First-principles data

Formula & Case & Functional & Remark & Harmonic frequency [cm^-1] \\
\hline
α-cristobalite SiO2(101) with 4.9 single silanols per nm² & band of the antisymmetric C-H stretch of CH2 bonded to C and N (one mode per cell) at the reacting site after the step O-H* + Hf(NEt2)4 → O-Hf(NEt2)3* + HNEt2, 1.6 nm² cell & DFT-PBEsol & such values missed their lab check in r2SCAN+rVV10; the product may have lower forms & 2974 \\